First-principles data

CaMn2Sn2 (space group I4/mmm) was studied in DFT (LDA) (remark: doubtful: it includes the strain energy of another functional's geometry), where its formation energy equals 0.0 eV/atom.
MgIr2Sn2 (space group P-3m1) was studied in DFT-r2SCAN, where its formation energy equals -0.3 eV/atom.